r2SCAN+rVV10 gives the reaction Hf(NMe2)4 → Hf(NMe2)3* + NMe2* (Hf(NMe2)4 = tetrakis(dimethylamido)hafnium) at a full inhibitor layer of isopropanol (bound by iPrOH → C3H7O* + ½ H2; 3.4 per nm²), less one molecule per cell, on clean Cu(111) (1.48 nm² cell) (remark: not checked against measurements; an unconfirmed saddle; the inhibitors move aside, over an unknown barrier) a transition-state energy relative to the separated reactants of 0.14 eV and an E<sub>a</sub> from the adsorbed state of 1.14 eV. optB88-vdW//r2SCAN+rVV10 predicts that the reaction Hf(NMe2)4 → Hf(NMe2)3* + NMe2* (Hf(NMe2)4 = tetrakis(dimethylamido)hafnium) at a full inhibitor layer of aniline (bound by aniline → C6H6N* + ½ H2; 3.9 per nm²), less one molecule per cell, on bare cubic TaN(100), distorted (1.54 nm² cell) (remark: not checked against measurements; a structure isn't fully relaxed; from a constrained structure, not a true saddle; its electronic state is in doubt; the ideal slab's distortion is peculiar to this cell; the true top may be higher) has a transition-state energy relative to the separated reactants of 1.98 eV, an E<sub>a</sub> from the adsorbed state of 3.23 eV and a transition-state energy difference between the inhibited and uninhibited surfaces (inhibited − uninhibited, each at its best site) of 4.82 eV. optB88-vdW//r2SCAN+rVV10 gives the reaction [C6H17N2Si]* + CoCp2 → C5H5* + [C6H17N2Si]Co(C5H5)* (CoCp2 = bis(cyclopentadienyl)cobalt) at a full inhibitor layer of bis(dimethylamino)dimethylsilane (bound by SiMe2(NMe2)2 → SiC6H17N2* + ½ H2; 1.9 per nm²) on clean Ru(0001) (1.57 nm² cell) (remark: not checked against measurements; from a constrained structure, not a true saddle) a transition-state energy relative to the separated reactants of 1.91 eV and an E<sub>a</sub> from the adsorbed state of 2.77 eV. rev-vdW-DF2//r2SCAN+rVV10 gives the reaction SiH2(NEt2)2 → SiH2(NEt2)* + NEt2* (SiH2(NEt2)2 = bis(diethylamino)silane) at a full inhibitor layer of butanethiol (bound by BuSH → C4H9S* + ½ H2; 6.1 per nm²), less one molecule per cell, on clean W(110) (1.48 nm² cell) (remark: not checked against measurements; the inhibitors move aside, over an unknown barrier; the reference layer relaxed to a lower form; the top may be a constrained point on the way into the layer) a transition-state energy relative to the separated reactants of 3.02 eV and a transition-state energy difference between the inhibited and uninhibited surfaces (inhibited − uninhibited, each at its best site) of 6.15 eV. optB88-vdW//r2SCAN+rVV10 gives the reaction Ru(EtCp)2 → Ru(EtCp)* + EtCp* (Ru(EtCp)2 = bis(ethylcyclopentadienyl)ruthenium) at a full inhibitor layer of butanethiol (bound by BuSH → C4H9S* + H*; 4.4 per nm²) on bare NiSi(010), in the setting Pnma, whose b is the shortest axis (1.13 nm² cell) (remark: not checked against measurements; a structure isn't fully relaxed; a surface atom is drawn up, over an unknown barrier; from a constrained structure, not a true saddle; other bonds change too; the inhibitors move aside, over an unknown barrier; the slab has a lower form) a transition-state energy relative to the separated reactants of 5.23 eV, an E<sub>a</sub> from the adsorbed state of 6.29 eV and a transition-state energy difference between the inhibited and uninhibited surfaces (inhibited − uninhibited, each at its best site) of 6.85 eV. rev-vdW-DF2//r2SCAN+rVV10 gives the reaction C4H10O3P* + H2O → BuPO3H2 + OH* at a full inhibitor layer of butylphosphonic acid (bound by BuPO3H2 → PC4H10O3* + ½ H2; 5.6 per nm²) on bare TiN(100) (1.78 nm² cell) (remark: r2SCAN+rVV10 missed its lab check on layers' densities and losses; a higher saddle may lie on the way) a transition-state energy relative to the separated reactants of 1.63 eV. optB88-vdW//r2SCAN+rVV10 predicts that the reaction [C5H7O2]* + CoCp(CO)2 → [C5H7O2]Co(C5H5)(CO)* + CO (CoCp(CO)2 = dicarbonyl(cyclopentadienyl)cobalt) at a full inhibitor layer of acetylacetone (enol) (bound by Hacac → C5H7O2* + ½ H2; 2.7 per nm²), less one molecule per cell, on clean Co(0001) (1.47 nm² cell) (remark: not checked against measurements; from a constrained structure, not a true saddle) has a transition-state energy relative to the separated reactants of -1.01 eV and an E<sub>a</sub> from the adsorbed state of 1.09 eV. rev-vdW-DF2//r2SCAN+rVV10 predicts that the reaction [C7H5O2]* + Hf(NMe2)4 → NMe2* + [C7H5O2]Hf(NMe2)3* (Hf(NMe2)4 = tetrakis(dimethylamido)hafnium) at a full inhibitor layer of benzoic acid (bound by PhCOOH + OH* → C7H5O2* + H2O; 5.0 per nm²), less one molecule per cell, on non-crystalline HfO<sub>2</sub> with 6.7 surface OH groups per square nanometer (1.19 nm² cell) (remark: not checked against measurements; from a constrained structure, not a true saddle; one patch of a glass that a learned potential made) has a transition-state energy relative to the separated reactants of 3.25 eV and an E<sub>a</sub> from the adsorbed state of 3.90 eV. r2SCAN+rVV10 predicts that the reaction [C2H5O]* + MoCl5 → Cl* + [C2H5O]MoCl4 at a full inhibitor layer of ethanol (bound by EtOH + OH* → C2H5O* + H2O; 4.5 per nm²) on hydroxylated m-ZrO<sub>2</sub>(-111) with 4.5 × 10¹⁴ bridging OH/cm² (1.33 nm² cell) (remark: not checked against measurements; from a constrained structure, not a true saddle; the top may be a constrained point on the way into the layer) has a transition-state energy relative to the separated reactants of -0.57 eV. optB88-vdW//r2SCAN+rVV10 predicts that the reaction [C2H5S2]* + Ru(tmm)(CO)3 → [C2H5S2]Ru(tmm)(CO)2* + CO (Ru(tmm)(CO)3 = tricarbonyl(trimethylenemethane)ruthenium) at a full inhibitor layer of 1,2-ethanedithiol (bound by ethanedithiol + NH2* → C2H5S2* + NH3; 3.4 per nm²) on a-Si<sub>3</sub>N<sub>4</sub> with an areal density of 4.3 per nm² for NH<sub>2</sub> and 4.3 per nm² for NH (1.16 nm² cell) (remark: not checked against measurements; an unconfirmed saddle; its edge-sharing tetrahedra may be unusually reactive; one patch of a glass that a learned potential made; the reference layer relaxed to a lower form; the slab has a lower form) has a transition-state energy relative to the separated reactants of 0.90 eV. HSE06-D3(BJ)//r2SCAN+rVV10 predicts that the reaction O-H* + HfCp(NMe2)3 → O-Hf(C5H5)(NMe2)2* + HNMe2 (HfCp(NMe2)3 = (cyclopentadienyl)tris(dimethylamido)hafnium) at a full inhibitor layer of (dimethylamino)dimethyl(octyl)silane (bound by SiMe2(nOct)(NMe2) + H* → SiC10H23* + C2H7N; 2.8 per nm²), less one molecule per cell, on non-crystalline SiO<sub>2</sub> with 4.1 surface OH groups per square nanometer (1.45 nm² cell) (remark: not checked against measurements; an unconfirmed saddle; one patch of a glass that a learned potential made; the reference layer relaxed to a lower form; the slab has a lower form) has a transition-state energy relative to the separated reactants of 0.26 eV, an E<sub>a</sub> from the adsorbed state of 1.16 eV and a transition-state energy difference between the inhibited and uninhibited surfaces (inhibited − uninhibited, each at its best site) of 1.93 eV. rev-vdW-DF2//r2SCAN+rVV10 gives the reaction [C4H11O3P]* + Ru(tmm)(CO)3 → [C4H11O3P]Ru(tmm)(CO)2* + CO (Ru(tmm)(CO)3 = tricarbonyl(trimethylenemethane)ruthenium) at a full inhibitor layer of butylphosphonic acid (bound by BuPO3H2 + OH* → PC4H10O3* + H2O; 3.8 per nm²) on native-oxide model for ruthenium consisting of a disordered RuO<sub>2</sub> layer on Ru(0001) with 3.8 OH per square nanometre (1.57 nm² cell) (remark: not checked against measurements; its electronic state is in doubt; one patch of a glass that a learned potential made) a transition-state energy relative to the separated reactants of 1.44 eV, an E<sub>a</sub> from the adsorbed state of 2.02 eV, a reaction energy to the adsorbed products, relative to the separated reactants of 0.82 eV and a reaction energy from the separated reactants to the separated products of 1.16 eV. HSE06-D3(BJ)//r2SCAN+rVV10 predicts that the reaction O-[C4H12NSi]* + WCl5 → O-WCl4* + [C4H12NSi]Cl at a full inhibitor layer of bis(dimethylamino)dimethylsilane (bound by SiMe2(NMe2)2 + H* → SiC4H12N* + C2H7N; 1.8 per nm²) on non-crystalline Al<sub>2</sub>O<sub>3</sub> with 7.2 surface OH groups per square nanometer (1.11 nm² cell) (remark: not checked against measurements; from a constrained structure, not a true saddle; one patch of a glass that a learned potential made; the slab has a lower form; the true top may be higher) has a transition-state energy relative to the separated reactants of -0.73 eV. rev-vdW-DF2//r2SCAN+rVV10 gives the reaction Hf(NMe2)4 → HfC6H18N3* + C2H6N* (Hf(NMe2)4 = tetrakis(dimethylamido)hafnium) at a full inhibitor layer of aniline (bound by aniline → C6H6N* + ½ H2; 3.9 per nm²) on Mo(110), with half a layer of O in threefold hollows (2×1) (1.82 nm² cell) (remark: not checked against measurements; from a constrained structure, not a true saddle; the inhibitors move aside, over an unknown barrier) a transition-state energy relative to the separated reactants of 3.93 eV and an E<sub>a</sub> from the adsorbed state of 4.59 eV. r2SCAN+rVV10 gives the reaction Si-H* + Ru(tmm)(CO)3 → Si-Ru(CO)3(tmm·H)* (Ru(tmm)(CO)3 = tricarbonyl(trimethylenemethane)ruthenium) at a full inhibitor layer of butanethiol (bound by BuSH + NH2* → C4H9S* + NH3; 3.4 per nm²) on NH<sub>2</sub>/H-terminated Si(100)-(2×1) (one of each per dimer, all NH<sub>2</sub> on the same side of the dimer row) (1.18 nm² cell) (remark: not checked against measurements; an unconfirmed saddle) a transition-state energy relative to the separated reactants of 1.40 eV, an E<sub>a</sub> from the adsorbed state of 1.88 eV and a transition-state energy difference between the inhibited and uninhibited surfaces (inhibited − uninhibited, each at its best site) of 0.14 eV. r2SCAN+rVV10 gives the reaction O-H* + HfCl4 → O-HfCl3* + HCl at a full inhibitor layer of butanethiol (bound by BuSH + OH* → C4H9S* + H2O; 5.8 per nm²), less one molecule per cell, on hydroxyl-covered hexagonal La<sub>2</sub>O<sub>3</sub>(0001) (OH coverage 10.0 nm⁻²) (1.20 nm² cell) (remark: not checked against measurements; from a constrained structure, not a true saddle; the slab has a lower form; the surface has many forms, and lower ones may exist; the true top may be higher) a transition-state energy relative to the separated reactants of -0.03 eV, an E<sub>a</sub> from the adsorbed state of 0.53 eV and a transition-state energy difference between the inhibited and uninhibited surfaces (inhibited − uninhibited, each at its best site) of 2.44 eV. r2SCAN+rVV10 gives the reaction Ge-H* + MoOCl4 → Ge-Cl* + MoHOCl3 on Ge(100)-(2×1), with one H on each dimer atom (1.28 nm² cell) (remark: this method missed its lab check on barriers) a transition-state energy relative to the separated reactants of -0.09 eV. rev-vdW-DF2//r2SCAN+rVV10 gives the reaction [C6H6N]* + Ru(tmm)(CO)3 → [C6H6N]Ru(tmm)(CO)2* + CO (Ru(tmm)(CO)3 = tricarbonyl(trimethylenemethane)ruthenium) at a full inhibitor layer of aniline (bound by aniline + OH* → C6H6N* + H2O; 4.3 per nm²), less one molecule per cell, on non-crystalline InGaZnO<sub>4</sub> with 6.9 surface OH groups per square nanometer (1.16 nm² cell) (remark: not checked against measurements; a higher saddle may lie on the way; a spectator ligand has slipped on or left its metal; one patch of a glass that a learned potential made; the slab has a lower form) a transition-state energy relative to the separated reactants of 2.69 eV and an E<sub>a</sub> from the adsorbed state of 3.26 eV.